We ran r2SCAN+rVV10 on SnAgLa3Se7 in P6_3, No. 173 and found that its formation energy is -1.64 eV per atom.